Q: What does HSE06 on r2SCAN geometries give for a Ga atom (bonded to 4 O and 1 H; to 4 O without the defect; 1.64 Å from the defect) at an O vacancy holding two H (charge 0; as two H on metals; the missing O was bonded to 2 Ga and 1 Zn; nearest metals Ga at 1.6 Å, Ga at 2.1 Å, Zn at 2.1 Å, Ga at 3.2 Å and In at 3.5 Å) in a-InGaZnO (In:Ga:Zn = 10:1:1) (remark: such values missed their lab check; a learned potential made the glass; includes a lasting rearrangement of the glass)?
A: The quadrupole coupling C_Q of ⁷¹Ga is -11.4 MHz.

Task: estimate the HSE06 result for an O vacancy with 2 neighboring O replaced by 2 N, near the a-Al2O3/a-InGaZnO4 interface (0.2 angstroms inside the InGaZnO4 (amorphous) from interface 1) (remark: one site in one model; a lower structure may be missing; involves a charge at which two N have bonded as N2 or its anion; includes a wider rearrangement of the stack; an unsure charge correction; not checked against measurements).
Answer: passivation reaction energy (negative if exothermic) exchanging atoms with N2 molecules and O2 molecules (Fermi level at mid-gap of amorphous InGaZnO4) 4.49 eV

Task: estimate the PBEsol ΔSCF on r2SCAN+rVV10 geometries result for an O atom (in C9H21O3Ti; bonded to C and Ti) of the adsorbed product of the step O-H* + Ti(OiPr)4 → O-Ti(OiPr)3* + iPrOH on In2O3(111) (bixbyite, hydroxylated, bridging OH: 3.4 nm⁻²) (at a coverage of 0.56/nm²) (remark: its lab check passed, but had no case like this; the product may have lower forms).
Answer: core-level O 1s binding energy (from the vacuum level of the adsorbate-free surface, calibrated to one measured line) 536.19 eV and core-level O 1s binding-energy shift (relative to the substrate's own line) 2.13 eV

Q: What does PBEsol on HSE06 geometries give for the point defect Co_Ti in rutile (TiO2) (charge +1, spin 1, about C1 symmetry, nucleus: Ti with 6 O at 1.82 to 2.17 Å, 2.17 Å from the atom with the most spin) (remark: hardly checked against measurements for such a metal; this charge is never the stable one)?
A: The isotropic ⁴⁷Ti hyperfine coupling a is 0.84 MHz and the axial ⁴⁷Ti hyperfine coupling b (A∥ = a + 2b) is -0.12 MHz.